Calculated properties

With BLYP, we obtain for MgZnO$_{2}$ (space group P3m1) a c$_{33}$ of 176.8 GPa, a c$_{44}$ of 45.56 GPa, a Poisson's ratio (Voigt–Reuss–Hill average) of 0.317, an aggregate compressional wave velocity V$_{P}$ of 6.678 km/s, a polycrystalline transverse sound velocity of 3.460 km/s and a Θ$_{D}$ (elastic) of 496.4 K. Calculations on CdI2-type SnSe$_{2}$ with LDA yield a c$_{33}$ of 32.95 GPa, a c$_{44}$ of 11.03 GPa and a Poisson's ratio (Voigt–Reuss–Hill average) of 0.276. With PBE, we obtain for Mg2HfGeO6 (space group R3) a c$_{33}$ of 223.5 GPa, a c$_{44}$ of 68.92 GPa, a Poisson's ratio (Voigt–Reuss–Hill average) of 0.271, an aggregate compressional wave velocity V$_{P}$ of 6.511 km/s, a polycrystalline transverse sound velocity of 3.647 km/s and a Θ$_{D}$ (elastic) of 543.0 K. With PBE, we obtain for CdCl$_{2}$ (space group I-42d) a c$_{33}$ of 10.40 GPa, a c$_{44}$ of 3.86 GPa, a Poisson's ratio (Voigt–Reuss–Hill average) of 0.274, an aggregate compressional wave velocity V$_{P}$ of 1.494 km/s, a polycrystalline transverse sound velocity of 0.834 km/s and a Θ$_{D}$ (elastic) of 84.94 K.